Computed values

Calculations on the reaction O-H* + HfI4 → O-HfI3* + HI at a full inhibitor layer of trimethoxy(propyl)silane (bound by Si(nPr)(OMe)3 + H* → SiC5H13O2* + CH4O; 2.8 per nm²) on amorphous SiO2 with 4.1 OH per nm² (1.45 nm² cell, gas at 10 Pa) with transition-state theory on HSE06-D3(BJ)//r2SCAN+rVV10 (remark: not checked against measurements; one patch of a glass that a learned potential made; the slab has a lower form; with estimated vibrations) yield a log10(net TOF / s⁻¹) at 150 °C, without competing reactions of -13.2, a log10(net TOF / s⁻¹) at 250 °C, without competing reactions of -10.9 and a log10(net TOF / s⁻¹) at 350 °C, without competing reactions of -9.3.

With transition-state theory on ωB97M-V//r2SCAN+rVV10, we obtain for the reaction N-H* + HfCl4 → N-HfCl3* + HCl at a full inhibitor layer of benzotriazole (bound by benzotriazole + NH2* → C6H4N3* + NH3; 3.4 per nm²), less one molecule per cell, on amorphous Si3N4, surface groups: 4.3 NH2/nm² + 4.3 NH/nm² (1.16 nm² surface unit cell, gas-phase pressure of 10 Pa) (remark: not checked against measurements; from a constrained structure, not a true saddle; its edge-sharing tetrahedra may be unusually reactive; one patch of a glass that a learned potential made; the slab has a lower form; with estimated vibrations) a log10(net TOF / s⁻¹) at 150 °C, without competing reactions of -2.8, a log10(net TOF / s⁻¹) at 250 °C, without competing reactions of 0.3 and a log10(net TOF / s⁻¹) at 350 °C, without competing reactions of 0.6.

Calculations on the reaction [C2H3O2]* + MoF6 → F* + [C2H3O2]MoF5* at a full inhibitor layer of acetic acid (bound by AcOH → C2H3O2* + ½ H2; 7.4 per nm²) on clean W(110) (1.48 nm² surface unit cell, gas-phase pressure of 10 Pa) with transition-state theory on rev-vdW-DF2//r2SCAN+rVV10 (remark: not checked against measurements; each molecule is taken to wait as the bound ion; the adsorbed precursor is ionized, so this holds only at about one per cell; with estimated vibrations) yield a log10(net TOF / s⁻¹) at 250 °C, without competing reactions of -22.3, a log10(net TOF / s⁻¹) at 400 °C, without competing reactions of -16.0 and a log10(net TOF / s⁻¹) at 550 °C, without competing reactions of -13.0.

Calculations on the reaction O-H* + Si3H8 → O-SiH2(SiH3)* + SiH4 on a-Al2O3 (7.2 OH/nm²) (1.11 nm² surface unit cell, gas-phase pressure of 10 Pa) with transition-state theory on ωB97M-V//r2SCAN+rVV10 (remark: r2SCAN+rVV10 missed its lab check on sticking probabilities; a higher saddle may lie on the way; includes a surface proton's move; one patch of a glass that a learned potential made; other bonds change too; the slab has a lower form; with estimated vibrations) yield a log10(net TOF / s⁻¹) at 150 °C, without competing reactions of -4.5, a log10(net TOF / s⁻¹) at 250 °C, without competing reactions of -3.9, a log10(net TOF / s⁻¹) at 350 °C, without competing reactions of -3.5 and a log10(net TOF / s⁻¹) at 450 °C, without competing reactions of -3.2.

With transition-state theory on optB88-vdW//r2SCAN+rVV10, we obtain for the reaction RuCp2 → C10H9Ru* + H* (by C-H scission, on the surface's metal atoms; RuCp2 = bis(cyclopentadienyl)ruthenium) at a full inhibitor layer of aniline (bound by aniline → C6H6N* + ½ H2; 4.5 per nm²), less one molecule per cell, on bare TiN(100) slab (1.78 nm² surface unit cell, gas-phase pressure of 10 Pa) (remark: not checked against measurements; an unconfirmed saddle; assumes that the H is carried off; other bonds change too; with estimated vibrations) a log10(net TOF / s⁻¹) at 150 °C, without competing reactions of -0.7, a log10(net TOF / s⁻¹) at 250 °C, without competing reactions of 1.8 and a log10(net TOF / s⁻¹) at 350 °C, without competing reactions of 2.7.

With transition-state theory on r2SCAN+rVV10, we obtain for the reaction HfCp(NMe2)3 → C11H22HfN3* + H* (by C-H scission; HfCp(NMe2)3 = (cyclopentadienyl)tris(dimethylamido)hafnium) at a full inhibitor layer of butanal (bound by butanal → C4H7O* + ½ H2; 3.8 per nm²), less one molecule per cell, on clean Ru(0001) (1.57 nm² surface unit cell, gas-phase pressure of 10 Pa) (remark: not checked against measurements; assumes that the H is carried off; with estimated vibrations) a log10(net TOF / s⁻¹) at 150 °C, without competing reactions of 0.8, a log10(net TOF / s⁻¹) at 250 °C, without competing reactions of -0.7 and a log10(net TOF / s⁻¹) at 350 °C, without competing reactions of -1.7.

Calculations on the reaction O-H* + Hf(MeCp)2Me2 → O-Hf(MeCp)2Me* + CH4 (Hf(MeCp)2Me2 = dimethylbis(methylcyclopentadienyl)hafnium) at a full inhibitor layer of (dimethylamino)trimethylsilane (bound by SiMe3(NMe2) + H* → SiC3H9* + C2H7N; 2.5 per nm²) on a-HfO2 (6.7 OH/nm²) (1.19 nm² surface unit cell, gas-phase pressure of 10 Pa) with transition-state theory on r2SCAN+rVV10 (remark: not checked against measurements; a surface atom is drawn up, over an unknown barrier; an unconfirmed saddle; one patch of a glass that a learned potential made; with estimated vibrations) yield a log10(net TOF / s⁻¹) at 150 °C, without competing reactions of -23.5, a log10(net TOF / s⁻¹) at 250 °C, without competing reactions of -19.6 and a log10(net TOF / s⁻¹) at 350 °C, without competing reactions of -17.0.